First-principles data

Calculations on BaSr2Hf3O9 (P-3m1, trigonal) with MACE-MPA-0+D3(BJ) (machine-learned potential) yield a Hill shear modulus of 99.68 GPa, a VRH-averaged elastic modulus E of 249.6 GPa, an elastic stiffness coefficient c11 of 297.7 GPa, an elastic stiffness coefficient c12 of 98.11 GPa, an elastic stiffness coefficient c13 of 109.0 GPa and an elastic stiffness coefficient c33 of 282.7 GPa.
Calculations on TaW2N3 (P-6m2) with PET-OMAD-S (machine-learned potential) yield a Hill shear modulus of 144.4 GPa, a VRH-averaged elastic modulus E of 380.4 GPa, an elastic stiffness coefficient c11 of 549.2 GPa, an elastic stiffness coefficient c12 of 206.8 GPa, an elastic stiffness coefficient c13 of 253.7 GPa and an elastic stiffness coefficient c33 of 603.9 GPa.
With PET-OMAD-S (machine-learned potential), we obtain for SbZn3 (Pm-3m, cubic) (at the lattice parameters of TiZn3) a Hill shear modulus of 23.63 GPa, a VRH-averaged elastic modulus E of 68.15 GPa, an elastic stiffness coefficient c11 of 229.3 GPa, an elastic stiffness coefficient c12 of 178.1 GPa, an elastic stiffness coefficient c44 of 22.41 GPa and a ν (Hill average) of 0.442.
With PBE, we obtain for MnFe2Si (Fm-3m) (remark: not the ground state; doubtful) a Hill shear modulus of 66.18 GPa, a VRH-averaged elastic modulus E of 181.8 GPa and a ν (Hill average) of 0.373.
Calculations on TiSiO4 (Cmmm) (on the lattice of HfSiO4) with PBE yield a Hill shear modulus of 108.7 GPa, a VRH-averaged elastic modulus E of 260.0 GPa, a ν (Hill average) of 0.196, a speed of sound (longitudinal, polycrystalline) of 8.765 km/s and a transverse wave speed cT in a polycrystalline solid of 5.391 km/s.
Calculations on HgZnS2 (P3m1) with Stillinger-Weber (force field) yield a Hill shear modulus of 28.10 GPa, a VRH-averaged elastic modulus E of 76.09 GPa, an elastic stiffness coefficient c11 of 130.3 GPa, an elastic stiffness coefficient c12 of 67.37 GPa, an elastic stiffness coefficient c13 of 63.93 GPa and an elastic stiffness coefficient c33 of 130.1 GPa.
Calculations on ordered Ga0.5Al1.5O3 (R-3, rhombohedral) with r2SCAN yield a Hill shear modulus of 127.6 GPa, a VRH-averaged elastic modulus E of 317.3 GPa, an elastic stiffness coefficient c11 of 461.0 GPa, an elastic stiffness coefficient c12 of 146.2 GPa and an elastic stiffness coefficient c13 of 79.78 GPa.
Calculations on Ga4PAs2Sb (I-42m, tetragonal) with GFN1-xTB (tight binding) yield a Hill shear modulus of 29.31 GPa, a VRH-averaged elastic modulus E of 75.55 GPa, an elastic stiffness coefficient c11 of 86.87 GPa, an elastic stiffness coefficient c12 of 45.57 GPa, an elastic stiffness coefficient c13 of 46.40 GPa and an elastic stiffness coefficient c33 of 86.28 GPa.
Calculations on alpha-germanium(II) sulfide with rVV10 yield a Hill shear modulus of 18.97 GPa, a VRH-averaged elastic modulus E of 47.14 GPa and a ν (Hill average) of 0.242.
Calculations on Bi3SbS6 (R3m, rhombohedral) with PET-MAD-S 1.6+D3(BJ) (machine-learned potential) yield a Hill shear modulus of 21.50 GPa, a VRH-averaged elastic modulus E of 54.40 GPa, an elastic stiffness coefficient c11 of 87.26 GPa, an elastic stiffness coefficient c12 of 28.02 GPa, an elastic stiffness coefficient c13 of 23.16 GPa and an elastic stiffness coefficient c33 of 44.66 GPa.
Calculations on Sc5Al2N7 (R-3m, rhombohedral) with PET-OMat-S (machine-learned potential) yield a Hill shear modulus of 146.3 GPa, a VRH-averaged elastic modulus E of 353.6 GPa, an elastic stiffness coefficient c11 of 407.8 GPa, an elastic stiffness coefficient c12 of 113.6 GPa, an elastic stiffness coefficient c13 of 80.91 GPa and an elastic stiffness coefficient c33 of 454.9 GPa.
Calculations on MgCo5O6 (Cm, monoclinic) with MACE-MPA-0 (machine-learned potential) yield a Hill shear modulus of 52.55 GPa, a VRH-averaged elastic modulus E of 141.6 GPa, a ν (Hill average) of 0.347, a speed of sound (longitudinal, polycrystalline) of 6.943 km/s, a transverse wave speed cT in a polycrystalline solid of 3.363 km/s and a Debye temperature (elastic) of 486.7 K.
With PBEsol, we obtain for C40 moly disilicide a Hill shear modulus of 158.8 GPa, a VRH-averaged elastic modulus E of 384.5 GPa, an elastic stiffness coefficient c11 of 435.7 GPa, an elastic stiffness coefficient c12 of 80.91 GPa, an elastic stiffness coefficient c13 of 130.1 GPa and an elastic stiffness coefficient c33 of 443.1 GPa. Experimentally, MoSi2 (I4/mmm) has a Young's modulus of 405 GPa (ceramic, about 5% porosity). Experimentally, MoSi2 (tetragonal, I4/mmm) has a shear modulus of 162.9 GPa (298 K, about 95% dense, 5.966 g/cc).
Calculations on Pb2SnS3 (P-3m1, trigonal) with r2SCAN yield a Hill shear modulus of 32.73 GPa, a VRH-averaged elastic modulus E of 82.57 GPa, an elastic stiffness coefficient c11 of 98.77 GPa, an elastic stiffness coefficient c12 of 30.10 GPa and an elastic stiffness coefficient c13 of 43.85 GPa.
With MACE-MPA-0+D3(BJ) (machine-learned potential), we obtain for Bi2Sb2SeTe5 (R3m) a Hill shear modulus of 18.28 GPa, a VRH-averaged elastic modulus E of 47.18 GPa, an elastic stiffness coefficient c11 of 69.14 GPa, an elastic stiffness coefficient c12 of 22.98 GPa, an elastic stiffness coefficient c13 of 28.49 GPa and an elastic stiffness coefficient c33 of 45.13 GPa.
With MACE-MPA-0 (machine-learned potential), we obtain for H2FeSeO5 (C2/c, monoclinic) a Hill shear modulus of 18.79 GPa, a VRH-averaged elastic modulus E of 49.43 GPa, a ν (Hill average) of 0.315, a speed of sound (longitudinal, polycrystalline) of 4.515 km/s, a transverse wave speed cT in a polycrystalline solid of 2.345 km/s and a Debye temperature (elastic) of 344.1 K.
With PET-MAD-S 1.6 (machine-learned potential), we obtain for PdAl2 (Fm-3m, cubic) a Hill shear modulus of 29.87 GPa, a VRH-averaged elastic modulus E of 82.51 GPa, an elastic stiffness coefficient c11 of 154.2 GPa, an elastic stiffness coefficient c12 of 96.63 GPa, an elastic stiffness coefficient c44 of 30.61 GPa and a ν (Hill average) of 0.381.
With MACE-MPA-0 (machine-learned potential), we obtain for MgGeAs2 (magnesium germanium diarsenide) (I-42d, tetragonal) (at the lattice parameters of MgSiAs2) a Hill shear modulus of 17.42 GPa, a VRH-averaged elastic modulus E of 48.27 GPa, an elastic stiffness coefficient c11 of 100.6 GPa, an elastic stiffness coefficient c12 of 74.13 GPa, an elastic stiffness coefficient c13 of 66.08 GPa and an elastic stiffness coefficient c33 of 64.99 GPa.
Calculations on Pb2AlTaO6 (P4/mmm, tetragonal) with SevenNet-l3i5 (machine-learned potential) yield a Hill shear modulus of 95.13 GPa, a VRH-averaged elastic modulus E of 240.8 GPa, an elastic stiffness coefficient c11 of 313.1 GPa, an elastic stiffness coefficient c12 of 104.1 GPa, an elastic stiffness coefficient c13 of 112.3 GPa and an elastic stiffness coefficient c33 of 259.7 GPa.
Calculations on BaNi2PAs (P4mm) with MACE-MPA-0 (machine-learned potential) yield a Hill shear modulus of 41.09 GPa, a VRH-averaged elastic modulus E of 105.6 GPa, an elastic stiffness coefficient c11 of 154.3 GPa, an elastic stiffness coefficient c12 of 24.15 GPa, an elastic stiffness coefficient c13 of 62.38 GPa and an elastic stiffness coefficient c33 of 132.0 GPa.
Calculations on zinc-blende SiGe (F-43m) with LDA yield a Hill shear modulus of 62.49 GPa, a VRH-averaged elastic modulus E of 150.8 GPa, an elastic stiffness coefficient c11 of 148.8 GPa, an elastic stiffness coefficient c12 of 54.35 GPa and an elastic stiffness coefficient c44 of 75.38 GPa.
With EAM (force field), we obtain for W3Re (Immm, orthorhombic) a Hill shear modulus of 171.5 GPa, a VRH-averaged elastic modulus E of 444.9 GPa, a ν (Hill average) of 0.297, a speed of sound (longitudinal, polycrystalline) of 5.421 km/s, a transverse wave speed cT in a polycrystalline solid of 2.912 km/s and a Debye temperature (elastic) of 391.2 K. As measured, W0.75Re0.25 (alloy, A2 (bcc), Im-3m) has a Debye temperature of 351 K (calorimetric, low-temperature limit).
With SevenNet-l3i5 (machine-learned potential), we obtain for NbSnSi4Ge6 (C222, orthorhombic) a Hill shear modulus of 19.59 GPa and a VRH-averaged elastic modulus E of 53.50 GPa.
Calculations on Ga4AsN3 (P-43m, cubic) with PBEsol yield a Hill shear modulus of 72.36 GPa, a VRH-averaged elastic modulus E of 184.5 GPa, an elastic stiffness coefficient c11 of 200.9 GPa, an elastic stiffness coefficient c12 of 104.7 GPa and an elastic stiffness coefficient c44 of 95.14 GPa.